Computed values

At the LAK level, Al4Ru2TaTi (P4mm, #99) shows a density of states within about 0.2 eV of the Fermi energy of 0.587 states/eV per atom.
According to rev-vdW-DF2, ClCoTe (P21/m, #11) has a formation enthalpy of -0.47 eV per atom.
According to r²SCAN, Ga6InSb7 (R3, #146) has a formation enthalpy of -0.23 eV per atom.
At the rev-vdW-DF2 level, AsGa3N5Sb3 (P3m1, #156) (-0.5% biaxial strain in the (0001) plane) shows a volume per atom of 17.5 Å³ per atom.
At the HSE level, CFe2SnW (P4/mmm, #123) (+2% biaxial strain in the (001) plane) shows a density of states within about 0.2 eV of the Fermi energy of 0.288 states/eV per atom, a near-E_F spin polarization of -78.29 % and a largest local magnetic moment (spin contribution) of 2.521 μB.
According to r²SCAN, AlGaZn6 (Amm2, #38) has a theoretical band gap of 0.00 eV.
At the r²SCAN level, monoclinic Ga2S3 (Cc) shows an average electron effective mass of 0.28 m₀.
According to GLLB-SC, Al3Ga5S3Se5 (P3m1, #156) (at 1.5 GPa) (remark: doubtful) has an average electron effective mass of 0.63 m₀.
According to r²SCAN, BrCl5K2V (I4mm, #107) (on the lattice of Tl2VCl5Br) has a density of states within about 0.2 eV of the Fermi energy of 0.514 states/eV per atom, a near-E_F spin polarization of 100 % and a largest local magnetic moment (spin contribution) of 1.106 μB.
At the HSE06+D3 level, C22H17N (C2) (at 4 GPa) shows a theoretical min. direct gap of 3.572 eV.
According to r²SCAN, BaH3In3Ra2Si3 (R3, #146) has a directional harmonic mean hole mass ⟨1/m_h*⟩⁻¹ of 0.118 m₀, a Voigt–Reuss–Hill shear modulus of 33.04 GPa, a polycrystalline Young's modulus (Hill) of 79.38 GPa, a C11 of 109.5 GPa and a C12 of 28.41 GPa.
At the r²SCAN+D3(BJ) level, C7H7BrN2O (P-1, #2) shows a Voigt–Reuss–Hill shear modulus of 5.24 GPa, a polycrystalline Young's modulus (Hill) of 13.90 GPa and a Poisson's ratio (Voigt–Reuss–Hill average) of 0.327.
According to r²SCAN, Cr5Ir (P4/mmm, #123) (+1.5% biaxial strain in the (001) plane) (remark: doubtful) has a magnetic moment of 0.44 Bohr magnetons per atom.
According to GGA-PBEsol, BeMgMn4Se6 (P3m1, #156) has a magnetic moment of 1.64 Bohr magnetons per atom.
According to r²SCAN, Ag2Se2Tl (I4/mmm, #139) has a volume per atom of 24.6 Å³ per atom.
At the HSE level, rhombohedral LaNiO3 shows a density of states within about 0.2 eV of the Fermi energy of 0.227 states/eV per atom.
According to r²SCAN+D3(BJ), C6H2Cl2O4 (P21/c, #14) has an average electron effective mass of 3.20 m₀.
At the r²SCAN+D3(BJ) level, Pt2SSe5Sn (P3m1, #156) (+3% biaxial strain in the (0001) plane) shows a length of lattice vector a of 3.843 angstrom, a c-axis lattice parameter of 15.82 angstrom, a calculated density of 7.679 g/cm³, an avg. NN distance r_NN of 2.579 angstrom, a shortest Sn–neighbor distance in the first coordination shell of 2.631 angstrom and a maximum first-shell bond length around tin of 2.714 angstrom.
According to GGA-PBEsol, BeZn3Te4 (I-42m) has a volume per atom of 26.4 Å³ per atom.
At the HSE level, SiZr2 (P63/mmc, #194) (remark: doubtful: it includes the strain energy of another functional's geometry) shows a formation enthalpy of -0.66 eV per atom. As measured, SiZr2 (I4/mcm) has a formation enthalpy of -210 kJ/mol (298 K).
According to GGA-PBEsol, Br3Cl2GeIRb2 (P1, #1) has a Poisson's ratio (Voigt–Reuss–Hill average) of 0.321, a v_L (polycrystal) of 2.197 km s⁻¹, an isotropic aggregate V_S of 1.129 km s⁻¹ and an elastic Debye temperature θ_D of 119.1 K.
At the WC level, Ga6NiSr (P4/mmm, #123) (remark: doubtful: it includes the strain energy of another functional's geometry) shows a formation enthalpy of -0.41 eV per atom.
According to GGA-PBEsol, Al4Fe2Mn (R-3m, #166) has a formation enthalpy of -0.27 eV per atom.
According to r²SCAN, Ba2PdS (R-3m) has a formation enthalpy of -1.41 eV per atom.